Within r²SCAN+rVV10, bis(ethylbenzene)molybdenum adsorbed on a full inhibitor layer of (dimethylamino)trimethylsilane (bound by SiMe3(NMe2) + H* → SiC3H9* + C2H7N; 2.8 per nm²) on amorphous SiO2 with 4.1 OH per nm² (1.45 nm² cell) (remark: not checked against measurements; one patch of a glass that a learned potential made; the slab has a lower form) is found to have a molecular adsorption energy (negative if bound) of -0.72 eV.

HfCl4 adsorbed on a full inhibitor layer of 1,3-dimethylimidazol-2-ylidene (bound by IMe → C5H7N2* + ½ H2; 3.4 per nm²), less one molecule per cell, on bare W(110) surface (lateral cell area: 1.48 nm²) was studied in r²SCAN+rVV10 (remark: not checked against measurements; a better pose may have been missed), where its molecular adsorption energy (negative if bound) equals -0.66 eV.

MoO2Cl2 adsorbed on a full inhibitor layer of acetic acid (bound by AcOH + NH2* → C2H3O2* + NH3; 4.3 per nm²), less one molecule per cell, on a-Si3N4 surface bearing 4.3 NH2 groups and 4.3 NH groups per nm² (lateral cell area: 1.16 nm²) was studied in rev-vdW-DF2//r²SCAN+rVV10 (remark: not checked against measurements; one patch of a glass that a learned potential made; the slab has a lower form), where its molecular adsorption energy (negative if bound) equals -1.07 eV.

MoOCl4 adsorbed on a full inhibitor layer of aniline (bound by aniline + OH* → C6H6N* + H2O; 4.5 per nm²), less one molecule per cell, on amorphous Al2O3 with 7.2 OH per nm² (1.11 nm² cell) was studied in optB88-vdW//r²SCAN+rVV10 (remark: not checked against measurements; includes a rearrangement of the surface; one patch of a glass that a learned potential made; the slab has a lower form), where its molecular adsorption energy (negative if bound) equals -1.27 eV.

HfCl4 adsorbed on a full inhibitor layer of HCOOH (bound by HCOOH → CHO2* + ½ H2; 7.6 per nm²), less one molecule per cell, on bare Ru(0001) surface (lateral cell area: 1.57 nm²) was studied in r²SCAN+rVV10 (remark: not checked against measurements; the inhibitors move aside, over an unknown barrier), where its molecular adsorption energy (negative if bound) equals -2.11 eV.